Computed values

Q: What does vdW-DF2 give for HCl adsorbate on the Ti-terminated face of bare TiN(111) (coverage 1.08 per nm², intact) (remark: at best metastable, as a reacted form is lower in r2SCAN+rVV10)?
A: The min. d(Cl–Ti), adsorbate Cl to surface Ti is 2.73 angstrom.

Task: estimate the RPBE//rev-vdW-DF2 result for CH₃NC(CH₃)NCH₂O adsorbed on the Cu (111) facet (remark: the same calculation in rev-vdW-DF2 missed its lab check).
Answer: formation energy relative to CH₄(g), NH₃(g), H₂O(g) and H₂(g) 6.95 eV

Q: What does DFT (LDA) give for Ca-doped polar orthorhombic ZrO₂ (Pca2₁) with Ca on 3.12% of cation sites and charge-compensating vacancies on 1.56% of O sites ((001) film at +3% biaxial strain, one quasi-random Zr31CaO63 cell) (remark: not checked against measurements)?
A: The a is 5.370 angstrom, the b lattice parameter is 5.171 angstrom and the c-axis lattice constant is 4.954 angstrom.

Q: What does rev-vdW-DF2//r2SCAN+rVV10 give for the reaction PH3(g) → PH2* + H* (dissociative adsorption) at the two atoms of one dimer (bare Si and bare Si) on clean Si0.75Ge0.25(001)-2×1, strained to the lattice of Si (−1.0%) (2.36 nm² cell) (remark: r2SCAN+rVV10 missed its lab check on barriers; one random arrangement of the alloy)?
A: The activation energy with respect to the adsorbed reactant is 0.86 eV, the relative energy of the transition state (zero = separated reactants) is -0.36 eV and the E_a,rev is 1.70 eV.

Q: What does DFT-PBEsol give for the N_O substitution in the TiN(001)/amorphous SiO₂/TiN(001) sandwich containing 1.7 extra O per nm² (1.9 Å from the electrode's outer plane at interface 1, at a site bonded to 2 Si + 1 Ti, 8.6×10¹³ per cm²) (remark: one site in one model; not checked against measurements)?
A: The defect formation energy for electrons exchanged with the electrode Fermi level, with respect to N₂ and O₂ molecules is 2.84 eV.

Q: What does CCSD(T)//ωB97X-D3(BJ) give for gaseous LuCl (name: lutetium monochloride) (remark: not checked against measurements)?
A: The vertical ionization potential is 7.14 eV and the ionization energy (adiabatic) is 7.12 eV.

Task: estimate the DFT-PBEsol result for polar orthorhombic (Pca21) HfO2 with Ca on 3.12% of the cation sites and compensating vacancies on 1.56% of the O sites ((001) film at +1% biaxial strain, one quasi-random Hf31CaO63 cell, uniform polarization reversal with the polar and spacer layers swapping roles) (remark: not checked against measurements).
Answer: ΔE_sw (switching barrier) 27.4 meV per formula unit, energy of the switched state relative to the initial state, with the dopant sites unchanged 14.7 meV per formula unit and half the switched polarization along c 47.3 μC cm⁻²

Task: estimate the HSE06-D3(BJ)//r2SCAN+rVV10 result for the reaction MoO2Cl2 → MoO2Cl* + Cl* at a full inhibitor layer of butylphosphonic acid (bound by BuPO3H2 + OH* → PC4H10O3* + H2O; 3.3 per nm²), less one molecule per cell, on amorphous HfO₂ with 6.7 OH/nm² (1.19 nm² cell) (remark: not checked against measurements; one patch of a glass that a learned potential made).
Answer: ΔE_TS (vs. separated reactants) -0.93 eV, energy barrier with respect to the adsorbed state 0.33 eV, ΔE‡ shift of the TS level by the inhibitor (inhibited − uninhibited, best site on each) 0.91 eV and reaction energy to the adsorbed products, relative to the separated reactants -1.33 eV

Task: estimate the HSE06 on r2SCAN geometries result for an O atom (bonded to 3 In and 2 Zn; to 3 In and 1 Zn without the defect; 2.42 Å from the defect) at an O vacancy holding one H (charge +1; as H on metal; the missing O was bonded to 2 In and 2 Zn; nearest metals Zn at 2.0 Å, In at 2.3 Å, Zn at 2.4 Å, In at 2.5 Å and Zn at 2.9 Å) in amorphous indium gallium zinc oxide with an atomic ratio of In:Ga:Zn = 5:1:6 (remark: such values missed their lab check; a learned potential made the glass).
Answer: NQCC C_Q for ¹⁷O 1.97 MHz

Task: estimate the PBEsol on HSE06 geometries result for an O vacancy with 2 N in place of 2 O beside it (charge +2; 0.8 Å into the amorphous InGaZn4O7 from the interface; nearest its centre are N at 0.4 Å, N at 1.1 Å and Hf at 2.0 Å) in a stack of non-crystalline HfO₂ layer over a non-crystalline InGaZn₄O₇ underlayer (remark: atoms' shifts narrowly missed their lab check; one small model of the interface; includes a wider rearrangement of the stack; atoms move off their sites).
Answer: defect-induced initial-state Zn 2p CLS of a single atom at 4.2 Å from the centre of the defect 0.00 eV

Task: estimate the r2SCAN+rVV10 result for the reaction Ru(tmm)(CO)3 → C7H5O3Ru* + H* (by C-H scission; Ru(tmm)(CO)3 = tricarbonyl(trimethylenemethane)ruthenium) at a full inhibitor layer of acetylacetone (enol) (bound by Hacac → C5H7O2* + ½ H2; 2.7 per nm²), less one molecule per cell, on bare W(110) (1.48 nm² cell) (remark: not checked against measurements).
Answer: ΔE_TS (vs. separated reactants) -4.48 eV, energy barrier with respect to the adsorbed state 0.34 eV, ΔE‡ shift of the TS level by the inhibitor (inhibited − uninhibited, best site on each) 1.30 eV and reaction energy to the adsorbed products, relative to the separated reactants -5.11 eV

Q: What does DD-PBE0 give for O interstitial in an amorphous In-Ga mixed oxide (In:Ga = 1:1 by moles of metal) (at a site where it rests at charge 0 as a peroxide ion, with O bonded to Ga at 1.90 Å, In at 2.18 Å, In at 2.53 Å, and O bonded to In at 2.13 Å, In at 2.43 Å, Fermi level at the conduction band minimum, against ½O2) (remark: a learned potential made the glass; not checked against measurements, and a related check on crystals missed; one site in one model)?
A: The defect formation energy E^f[X^q] for q = 0 is 1.11 eV and the defect formation energy E^f[X^q] for q = -2 is -1.56 eV.

Task: estimate the scalar-relativistic CCSD(T) result for an isolated pair of neutral Ta and Tl atoms (lowest electronic state found, relative to the separate atoms) (remark: not checked against measurements; lacks spin-orbit coupling, which matters here).
Answer: interaction energy ΔE_int at 1.2 Å 138.1 eV, interaction energy ΔE_int at 1.3 Å 91.33 eV, interaction energy ΔE_int at 1.4 Å 61.01 eV, interaction energy ΔE_int at 1.5 Å 40.96 eV, interaction energy ΔE_int at 1.6 Å 27.56 eV and interaction energy ΔE_int at 1.8 Å 11.85 eV

Q: What does r2SCAN+rVV10 give for a polar Pca2_1 Hf₀.₅Zr₀.₅O₂(001) slab between the Ti faces of two TiN(111) electrodes shorted together (8 cation planes thick, ordered alloy, rock-salt TiN strained to fit the film, abrupt single-domain model, polarization counted from cubic fluorite, with 1 O removed for each outermost cation at its top interface, polarized toward the top interface, at the interface that the polarization points away from) (remark: not checked against measurements)?
A: The number of contacts per unit area between film Hf and electrode Ti atoms is 12.6 per nm², the length of the shortest contact between hafnium in the film and titanium in the electrode is 2.92 angstrom and the average contact length d_avg from hafnium in the film to titanium in the electrode is 3.39 angstrom.

Task: estimate the ωB97M-V//ωB97X-D3(BJ) result for the gas-phase dissociative electron attachment e⁻ + InCl(OH)2 → InCl(OH)⁻ + OH (remark: not checked against measurements).
Answer: E_th (thermochemical, 0 K) 0.56 eV

Q: What does LAK on r2SCAN geometries give for an In atom (neighbours O at 2.06, 2.10, 2.11, 2.17 and 2.30 Å; nearest metal Ga at 2.92 Å; 4.73 Å from the defect) at an O vacancy (charge +1; the missing O was bonded to 2 In and 1 Ga; nearest metals Ga at 1.9 Å, In at 2.1 Å, In at 2.4 Å, Ga at 3.0 Å and Ga at 3.4 Å) in In-Ga-O in the amorphous phase (In:Ga at. ratio 1:2) (remark: not checked against measurements; a learned potential made the glass; the isotropic part lacks core polarization; this form is never the stable one in HSE06)?
A: The Fermi contact term for ¹¹⁵In is 116 MHz, the smallest-magnitude eigenvalue of the In-115 hyperfine matrix is 111 MHz, the intermediate-magnitude principal value of the ¹¹⁵In hyperfine tensor is 112 MHz and the strongest principal hyperfine coupling to the indium-115 nucleus is 125 MHz.

Task: estimate the r2SCAN+rVV10 result for α-cristobalite SiO2(101) with 4.9 single silanols per nm², after adsorbing 1.2 HCl per nm² (1.63 nm² cell).
Answer: ΔV_vac relative to the unmodified surface, referenced to the bulk-like potential in the slab interior 0.28 eV

Q: What does optB88-vdW//r2SCAN+rVV10 give for 1-hexyne adsorbed on clean Ru(0001) surface (1.01 nm² cell) (remark: not checked against measurements)?
A: The ΔE_ads for the molecularly adsorbed state (negative = stable) is -3.19 eV.

Q: What does r2SCAN+rVV10 give for the etch step (*N)2(*NH)SiF + ClF3(g) → (*N)2SiF2 + *NH(ClF2) (ClF3 breaking the Si-N back bond (to *NH)) on NH₂/NH-terminated β-Si₃N₄(0001) (6.0 and 6.0 nm⁻², respectively) (1.50 nm² cell)?
A: The bond length of the newly formed Si–F bond in the product state is 1.66 angstrom and the bond length of the newly formed N–Cl bond in the product state is 1.68 angstrom.

Q: What does optB88-vdW//rev-vdW-DF2 give for Mo(CO)₅ adsorbed on the Mo (110) facet (remark: the same calculation in rev-vdW-DF2 missed its lab check)?
A: The E_f (vs. Mo(s), CH₄(g), H₂O(g), H₂(g)) is 4.55 eV.

Task: estimate the DFT (r2SCAN) result for an O atom (bonded to 2 Ga; 2.80 Å from the defect) at an O vacancy holding one H (charge -1; as H on metal; the missing O was bonded to 1 Ga and 3 Zn; nearest metals Ga at 1.5 Å, Zn at 1.7 Å, Zn at 1.8 Å, Zn at 2.0 Å and Ga at 3.3 Å) in amorphous Ga-Zn oxide (Ga:Zn = 1:1) (remark: such values missed their lab check; a learned potential made the glass; metals trap two of the electrons, and in HSE06 such forms are almost never as stable as charge +1; the sign means little, as η is near 1).
Answer: NQCC C_Q for ¹⁷O 4.18 MHz and EFG asymmetry parameter η 0.96

Q: What does r2SCAN+rVV10 with HSE06 band edges + a hydrogenic model with r2SCAN's band mass give for an As atom occupying a Te lattice site (As_Te) in rhombohedral antimony tritelluride (space group R3̄m) (on the 6c site with 3 Sb neighbours at a mean 3.00 Å, in the growth that favours it most, with chemical potentials relative to the elements of 0 eV for As and -0.2 eV for Te) (remark: an unsure finite-size correction; not checked against measurements)?
A: The formation energy (charge 0, Fermi level at VBM) is 0.32 eV.

Q: What does B2GP-PLYP-D3(BJ)//ωB97X-D3(BJ) give for the gas-phase dissociative ionization e⁻ + Fe(C2Me2)(CO)3 → Fe(C2Me2)(CO)2 + CO⁺ + 2 e⁻ (C2Me2: 2-butyne) (remark: not checked against measurements; the double hybrid and the other functionals disagree; spin-contaminated)?
A: The E_th (thermochemical, 0 K) is 16.93 eV.

Q: What does DFT-PBEsol give for substitutional Co (Co_Au) in gold (Au) (space group Fm3̄m)?
A: The Co defect site moment along the supercell's total magnetic moment is 1.78 μB.